We ran HSE06 on interstitial Ar (Ar_i) in ordered Ge0.25Si0.75 (P-4m2, tetragonal) (alloy with an ordered atomic arrangement) and found that its distance from the Ar atom to its nearest neighbour, Si (charge 0) is 2.55 Å.